[rev-vdW-DF2//r2SCAN+rVV10] amorphous TiO₂ surface with an OH density of 4.1 nm⁻², MoO2Cl2 adsorbed on a full inhibitor layer of ethanol (bound by EtOH + OH* → C2H5O* + H2O; 4.1 per nm²), less one molecule per cell,, 1.46 nm² cell (remark: not checked against measurements; one patch of a glass that a learned potential made): molecular E_ads, negative for exothermic adsorption = -1.20 eV
[r2SCAN+rVV10] bare TiN(100), pivalic acid adsorbed, 1.16 nm² cell (remark: not checked against measurements): molecular E_ads, negative for exothermic adsorption = -1.33 eV
[ωB97M-V//r2SCAN+rVV10] amorphous SiO₂ surface with an OH density of 4.1 nm⁻², butanethiol adsorbed, 1.45 nm² cell (remark: not checked against measurements; one patch of a glass that a learned potential made; the slab has a lower form): molecular E_ads, negative for exothermic adsorption = -0.94 eV
[ωB97M-V//r2SCAN+rVV10] a-Si₃N₄ slab terminated by NH₂ (4.3 nm⁻²) and NH (4.3 nm⁻²), SnCl4 adsorbed, 1.16 nm² cell (remark: not checked against measurements; one patch of a glass that a learned potential made; the slab has a lower form): molecular E_ads, negative for exothermic adsorption = -1.56 eV
[rev-vdW-DF2//r2SCAN+rVV10] clean Ru(0001), bis(cyclopentadienyl)ruthenium adsorbed on a full inhibitor layer of acetylacetone (enol) (bound by Hacac → C5H7O2* + ½ H2; 2.5 per nm²), less one molecule per cell,, 1.57 nm² cell (remark: not checked against measurements): molecular E_ads, negative for exothermic adsorption = -0.66 eV
[HSE06-D3(BJ)//r2SCAN+rVV10] amorphous HfO₂ surface with an OH density of 6.7 nm⁻², trimethylamine adsorbed, 1.19 nm² cell (remark: not checked against measurements; one patch of a glass that a learned potential made): molecular E_ads, negative for exothermic adsorption = -1.22 eV
[r2SCAN+rVV10] clean W(110), bis(ethylcyclopentadienyl)ruthenium adsorbed on a full inhibitor layer of butylphosphonic acid (bound by BuPO3H2 → PC4H10O3* + ½ H2; 5.4 per nm²), less one molecule per cell,, 1.48 nm² cell (remark: not checked against measurements; the reference layer relaxed to a lower form): molecular E_ads, negative for exothermic adsorption = -0.57 eV
[ωB97M-V//r2SCAN+rVV10] amorphous Al₂O₃ surface with an OH density of 7.2 nm⁻², isopropoxodimethylaluminium adsorbed on a full inhibitor layer of bis(dimethylamino)dimethylsilane (bound by SiMe2(NMe2)2 + H* → SiC4H12N* + C2H7N; 1.8 per nm²), less one molecule per cell,, 1.11 nm² cell (remark: not checked against measurements; one patch of a glass that a learned potential made; the slab has a lower form): molecular E_ads, negative for exothermic adsorption = -2.57 eV
[ωB97M-V//r2SCAN+rVV10] Si(100)-(2×1), with one Cl on each dimer atom, (tert-butyl)phosphine adsorbed, 1.18 nm² cell (remark: not checked against measurements): molecular E_ads, negative for exothermic adsorption = -0.33 eV
[RPBE//r2SCAN+rVV10] clean Cu(111), benzotriazole adsorbed, 0.88 nm² cell (remark: not checked against measurements): molecular E_ads, negative for exothermic adsorption = 0.47 eV